{"compound": "SrAg2ZrSn2", "space_group": "R3m, No. 160", "method": "MACE-MPA-0 (machine-learned potential)", "lowest zone-center optical phonon frequency (negative if imaginary) [cm^-1]": 51.66}
{"compound": "cubic boron nitride", "method": "LDA (VWN)", "remark": "doubtful: it includes the strain energy of another functional's geometry", "ΔE relative to P63/mmc [meV atom⁻¹]": -63.34}